Computed values

rev-vdW-DF2 gives the reaction (Cp)* → cyclo[CCHCHCHCH]* + H* on Ir(100) (remark: not checked against measurements) a reaction energy (each species adsorbed separately) of 0.57 eV.
rev-vdW-DF2 gives the reaction AlH(CH3)2* → AlH(CH3)* + CH3* on Al/Ir-terminated IrAl(110) precovered with 2.9 CH2CHCH2 per nm² (1.02 nm² cell) (remark: this method puts whole depositions too far uphill; a bond is so stretched that an adsorbate may be little more than its pieces) a reaction energy (each species adsorbed separately) of -0.15 eV.
r2SCAN+rVV10 predicts that the etch step (*N)(*O)2SiF + HCl(g) → (*N)(*O)SiClF + *OH (HCl breaking the Si-O back bond) on amorphous Si2N2O with 1.7 NH2, 3.4 OH and 3.4 NH per nm² (at the Si that starts bonded to F at 1.59, O at 1.62, O at 1.62 and N at 1.70 Å, whose 1.62 Å bond breaks, 1.18 nm² cell) (remark: not checked against measurements; its edge-sharing tetrahedra may be unusually reactive; one patch of a glass that a learned potential made; one site of one small amorphous model; the surface is metastable, as it has a lower form) has a reaction energy (from the separated reactants to the product) of 0.14 eV.
RPBE//r2SCAN+rVV10 predicts that the reaction AsH3(g) → AsH2* + H* (dissociative adsorption; AsH2 goes to the Al rest atom and H to the Al adatom) at an adatom and the nearest rest atom (bare Al and bare Al) on AlN(0001)-2x2 (clean, with Al adatoms) (simulation cell of area 1.00 nm²) (remark: not checked against measurements; one fragment hasn't reached its own site; other bonds change too) has a reaction energy (from the separated reactants to the product) of -1.43 eV.